| formula | case | theory | remark | ionic polarisation using formal charges [μC cm⁻²] |
|---|---|---|---|---|
| SrTiO₃ in its perovskite form | R3c film in (111) orientation, strained 0% along both in-plane directions, a ≤ b ≤ c in the pseudocubic basis | r2SCAN+rVV10 | not checked against measurements; functionals disagree on whether it's polar; the cell is polar, so this may be a frozen ferroelectric's response; its symmetry isn't settled; omits the quantum motion that keeps real SrTiO3 non-polar | 8.6 |